DFT results

Task: estimate the harmonic transition-state theory on r2SCAN+rVV10//rev-vdW-DF2 result for adsorbed NH3 reacting with adsorbed O to give adsorbed NH2 plus adsorbed OH on the ZrSi2(021) surface (axes c < a < b) terminated by Si (remark: the same calculation in rev-vdW-DF2 missed its lab check on barriers).
Answer: log10 of the forward rate coefficient in s⁻¹ per surface site at 200 °C, for unit coverages of the reactants 8.7, log10 of the forward rate coefficient in s⁻¹ per surface site at 300 °C, for unit coverages of the reactants 9.3, log10 of the forward rate coefficient in s⁻¹ per surface site at 400 °C, for unit coverages of the reactants 9.8 and log10 of the reverse rate constant in s⁻¹ at 300 °C, per site at unit coverages 3.4

Task: estimate the r2SCAN result for In at the coincidence interface of Cu(001) with TiN(001) (one solute atom per 0.83 nm², matched at 13:9 surface cells, rotated by 33.7°, TiN strained by 1.5% and 1.5%) (remark: not checked against measurements; an idealized interface, with no sites tried inside the TiN).
Answer: solute binding energy at the most stable site relative to a substitutional site in bulk Cu, negative if bound -0.84 eV

Q: What does optB86b-vdW on r2SCAN geometries give for vacancy-mediated migration of Mo in RhSi [Pnma, No. 62] (Rh-site species + V_Rh pair, cell setting with b < a < c) (remark: the same calculation in r2SCAN missed its lab check; an upper bound)?
A: The Q at fixed vacancy concentration is 2.40 eV.

Task: estimate the optB88-vdW//rev-vdW-DF2 result for CH3CH2OH* dissociation to CH3CH2O* and H* on the Ir(111) surface with 1.9 preadsorbed EtCp ligands per nm² (A = 1.61 nm²) (remark: the same calculation in rev-vdW-DF2 missed its lab check on clean surfaces' barriers; it binds differently on the clean surface; the clean surface's cell may differ in width).
Answer: transition-state energy relative to that on the clean surface, both referenced to the gas phase 0.03 eV

Q: What does rev-vdW-DF2 + harmonic transition-state theory give for outward diffusion of H at the Al-terminated γ-TiAl(110) surface (indices of the four-atom cell, the most weakly bound atom of an adsorbed layer of 10.2 H atoms/nm² (7 per cell), with the others left on the surface, from its most stable site up to 2.15 Å deep to that on the surface, no tunneling) (remark: not checked against measurements; rough, as the saddle is mainly a motion of other atoms)?
A: The rate constant at 200 °C expressed as log₁₀(k/s⁻¹) is 4.9, the rate constant at 300 °C expressed as log₁₀(k/s⁻¹) is 6.3 and the rate constant at 400 °C expressed as log₁₀(k/s⁻¹) is 7.2.

Q: What does HSE06 give for substitutional Ir on the Zr site in monoclinic ZrO2 (spin-polarized, total moment 2 μB at charge state +1 and 1 μB at charge state 0) (remark: the spin is unsure; such values missed their lab check)?
A: The Franck–Condon shift dFC in charge state +1, from the geometry of charge state 0 is 0.83 eV, the Huang–Rhys factor in charge state +1, starting from the geometry of charge state 0 is 16, the effective mode energy in charge state +1, one-dimensional +1/0 configuration coordinate is 44 meV, the Franck–Condon shift dFC in charge state 0, from the geometry of charge state +1 is 0.86 eV, the Huang–Rhys factor in charge state 0, starting from the geometry of charge state +1 is 17 and the effective mode energy in charge state 0, one-dimensional +1/0 configuration coordinate is 42 meV.

Q: What does LAK ΔSCF on r2SCAN geometries give for a Zn atom (with a share of the trapped electrons; neighbours O at 1.96, 2.03 and 2.06 Å; nearest metal Zn at 2.50 Å; 1.63 Å from the defect) at an O vacancy (charge 0; the missing O was bonded to 1 In and 2 Zn; nearest metals Zn at 1.6 Å, Zn at 1.6 Å, In at 2.1 Å, Zn at 2.8 Å and In at 3.0 Å) in a-InGaZnO (In:Ga:Zn = 1:1:2) (remark: not checked against measurements; a learned potential made the glass)?
A: The Zn 2p BE shift vs. mean Zn BE of the defect-free film is -0.26 eV.

Task: estimate the RPBE on r2SCAN geometries result for Ge impurity in MoN [Pnma, No. 62] (chemical potentials bounded by the elemental phases or spontaneous vacancy formation, competing compounds not considered) (remark: the same calculation in r2SCAN missed its lab check; the perfect host can distort, which makes this less sure; this route is in doubt).
Answer: activation energy for Mo-vacancy-mediated diffusion at equilibrium under Mo-rich conditions, referenced to the most stable site 2.34 eV and equilibrium activation energy Q for diffusion via Mo vacancies in the N-rich limit, measured from its lowest-energy site 1.90 eV

Q: What does r2SCAN+rVV10 give for a SrTiO3-based perovskite alloy with 6 Ba on the Sr sublattice and 6 Zr on the Ti sublattice per 8 formula units (Cm (No. 8), one SQS, σij = 0) (remark: not checked against measurements)?
A: The effective coordination number (ECN) of barium is 11.1, the largest barium shift from the ideal position is 0.11 Å, the mean zirconium–ligand distance is 2.092 Å, the d_min of Zr bonds is 2.050 Å, the effective coordination number (ECN) of zirconium is 6 and the largest zirconium shift from the ideal position is 0.04 Å.

Q: What does PW6B95-D3(BJ)//ωB97X-D3(BJ) give for the precursor complex in the gas-phase ligand metathesis of TiH2F2 with AlH3 giving TiH3F and AlH2F (2S+1 = 1) (remark: not checked against measurements)?
A: The H(298 K) − ΣH(free reactants, 298 K) is -150.9 kJ/mol.

Q: What does r2SCAN+rVV10 give for the reaction O-H* + O-Mg(OH)* → (O)2Mg* + H2O (condensation; following O-H* + MgCp2 → O-Mg(C5H5)* + CpH and then O-Mg(C5H5)* + H2O → O-Mg(OH)* + CpH; the grafted Mg is bonded to two O and one OH of the surface) on hydroxylated monoclinic HfO2(-111), with 2.3 terminal OH and 2.3 bridging OH per nm² (1.31 nm² cell)?
A: The position of the slab's highest filled level on the vacuum scale prior to the reaction step is -6.55 eV, the vacuum-aligned lowest empty level of the slab before the surface reaction is -1.73 eV and the outward dipole moment of the cell at the transition state relative to the unreacted surface is -0.24 e Å.

Q: What does HSE06 on r2SCAN+rVV10 geometries give for N-for-O substitution at the (010)-plane 180° ferroelectric domain wall in o-phase (Pca2_1) HfO2 (with the tetragonal pattern kept and the polar layers in register, at -2% biaxial strain across the polar axis, charge -1, defect at (0.25, 0.75, 0.25) of the non-polar parent's cell, 3-fold O site, one defect per 52 Å² of wall, wall moving with oxygen staying in its cation tetrahedron) (remark: not checked against measurements)?
A: The pristine-wall migration barrier for the same area of wall is 0.136 eV.

Task: estimate the HSE06 ΔSCF result for an added N atom (bonded to 3 Al at 1.82 to 2.00 Å and 1 In at 2.16 Å; 2.6 Å into the amorphous Al2O3 from the interface) at an O vacancy with added N (charge -1; 2.6 Å into the amorphous Al2O3 from the interface) in a stack of amorphous Al2O3 on an amorphous InGaZnO4 substrate (remark: atoms' shifts narrowly missed their lab check; one small model of the interface; includes a wider rearrangement of the stack).
Answer: core-level N 1s binding energy (on a scale that puts the mean O 1s line of the amorphous Al2O3 at 531 eV, calibrated to one measured line of each element) 396.29 eV

Task: estimate the r2SCAN ΔSCF on r2SCAN+rVV10 geometries result for a C atom (in C6H5CoO; bonded to H, 2 C and Co; one of 5 alike) of the adsorbed product of the step CoCp(CO)2 → Co(C5H5)(CO)* + CO* on pristine copper (111) substrate (at a coverage of 1.14/nm²) (remark: not checked against measurements; not fully relaxed in its magnetic state; the product may have lower forms).
Answer: core-level C 1s binding-energy shift (relative to C bonded to H, 2 C and Co in gaseous CoCp(CO)2, after adding the adsorbate-free surface's work function) -1.74 eV, initial-state part of the C 1s shift (relative to C bonded to H, 2 C and Co in gaseous CoCp(CO)2, after adding the adsorbate-free surface's work function) 0.59 eV and final-state (screening) part of the C 1s shift (relative to C bonded to H, 2 C and Co in gaseous CoCp(CO)2, after adding the adsorbate-free surface's work function) -2.33 eV

Task: estimate the PBEsol ΔSCF on HSE06 geometries result for an O atom (bonded to 2 Si at 1.59 to 1.60 Å with an angle of 154°; 4.3 Å from the defect's centre; 1.4 Å into the amorphous SiO2 from the interface at the N face (000-1) of GaN) at an O vacancy (charge 0; 1.3 Å into the amorphous SiO2 from the interface at the N face (000-1) of GaN) in a stack of SiO2 on the polar faces of GaN (remark: atoms' shifts narrowly missed their lab check; one small model of the interface).
Answer: O 1s BE shift (reference: mean peak position inside the amorphous SiO2, defect absent) -0.41 eV, ΔE_init(O 1s) relative to the mean binding energy inside defect-free a-SiO2 0.08 eV and final-state shift ΔEFS(O 1s) vs. the mean line inside a-SiO2 without the defect -0.49 eV

Task: estimate the HSE06 result for Ti on Hf's site next to interstitial H in HfZrO4 [Pc] (polar orthorhombic phase, Hf and Zr in alternate (001) planes, charge 0, spin 1/2, about C1 symmetry, nucleus: Ti with 7 O at 2.08 to 2.36 Å and 1 H at 2.30 Å, part of the defect and with the most spin) (remark: transition-metal guests' couplings missed their lab check; much of the isotropic part may be the PAW potential's error; the orbital term is left out, and may be large).
Answer: ⁴⁷Ti hyperfine matrix eigenvalue with the smallest absolute value 20.5 MHz, ⁴⁷Ti principal hyperfine coupling constant (intermediate in magnitude) 34.3 MHz, ⁴⁷Ti principal hyperfine coupling constant (largest in magnitude) 80.6 MHz and core-polarization (CP) term of the ⁴⁷Ti contact hyperfine interaction 61.8 MHz

Task: estimate the rev-vdW-DF2 result for Sc(Me-amd)Cp2 adsorbed on Al/Sc-terminated Al3Sc(111) precovered with 6.9 CH3 per nm² (2.03 nm² cell, Me-amd: N,N'-dimethylacetamidinate) (remark: this method missed its lab check on clean surfaces; it binds differently on the clean surface).
Answer: coverage-induced change in adsorption energy from the clean surface (positive if weaker) 0.57 eV

Task: estimate the HSE06 result for the carbon interstitial (C_i) in the vicinity of the SiO2–4H-SiC(1-100) interface (in a-SiO2, 1.2 Å from interface 2, nearest neighbours 1 C + 3 Si (q = +2) and 4 Si (q = -2)) (remark: one site in one model; one charge is only metastable; includes a wider rearrangement of the stack; the defect moves or rebonds away from this site; this method missed its lab check; includes rebonding).
Answer: vertical charge transition level (charge -2 to -1) above the valence-band maximum of 4H-SiC 1.98 eV, relaxation energy after the vertical transition from charge -2 to -1 1.19 eV and configuration-coordinate difference ΔQ between the -1 and -2 charge states 4.8 amu^½ Å

Task: estimate the rev-vdW-DF2//r2SCAN+rVV10 result for the removal of one surface atom as SiI4(g) on initially bare 4H-SiC(11-20), after adsorbing 7.5 I per nm² (1.07 nm² cell) (remark: not checked against measurements; an upper bound).
Answer: energy cost of removal at the easiest site found, with any ligands abstracted from the surface 3.03 eV

Task: estimate the PBEsol result for Pt-site Hf impurity at the 60° dislocation (b = 1/2⟨110⟩) in Pt [Fm-3m, No. 225] (b = 1/2⟨110⟩, line direction ⟨110⟩, slip plane (111), defect spacing of 8.3 Å along the line).
Answer: shortest interatomic distance to Hf in the bulk crystal 2.75 Å and Löwdin charge of Hf in the bulk 0.02 e

Task: estimate the r2SCAN result for a Si vacancy near the interface of Si2N2O on Si(001) (0.9 Å into the Si from interface 1, at a site bonded to 2 N + 2 Si, Fermi level at the VBM of Si, against Si) (remark: one site in one model; not converged with the cell's size; not checked against measurements).
Answer: formation energy, charge state -3 7.05 eV

Task: estimate the r2SCAN result for an O atom (bonded to 1 In and 2 Ga; to 2 In and 2 Ga without the defect; 2.47 Å from the defect) at interstitial H (charge -1; as a hydroxyl; nearest metals Ga at 2.3 Å, Ga at 2.5 Å, Ga at 2.5 Å, Ga at 2.6 Å and In at 3.0 Å) in amorphous In-Ga oxide (In:Ga = 1:2) (remark: not checked against measurements; a learned potential made the glass; metals trap two of the electrons, and in HSE06 such forms are almost never as stable as charge +1; includes a lasting rearrangement of the glass; without the cell's charged background, about 0.2 eV higher per unit of positive charge; with the core hole its sign may differ).
Answer: initial-state O 1s binding energy relative to the average for oxygen in the defect-free film -0.80 eV and initial-state contribution to the O 1s binding energy shift, referenced to the same atom with no defect present -0.55 eV

Q: What does r2SCAN give for a near-interface Si vacancy in HfSiO4/Si(001) (in Si, 1.8 Å from interface 1 (upper Si(001) face in contact with HfSiO4), site coordinated by 4 Si) (remark: one site in one model; a nearby site is lower; a lower state of another sort isn't counted; the defect moves or rebonds away from this site; includes a wider rearrangement of the stack; its rebonding leaves an atom further out short of a bond; not converged with the cell's size; the same calculation in HSE06 missed its lab check)?
A: The effective U for charge state 0 is 0.03 eV and the effective U for charge state -1 is 0.15 eV.

Task: estimate the LAK on r2SCAN geometries result for an O atom (bonded to 3 In; 2.73 Å from the defect) at an O vacancy (charge +2; the missing O was bonded to 2 In, 1 Ga and 1 Zn; nearest metals In at 2.3 Å, Zn at 2.3 Å, In at 2.9 Å, Ga at 2.9 Å and Ga at 3.4 Å) in a-InGaZnO (In:Ga:Zn = 2:3:1) (remark: such values missed their lab check; a learned potential made the glass).
Answer: electric quadrupole coupling constant C_Q of the O-17 nucleus 4.94 MHz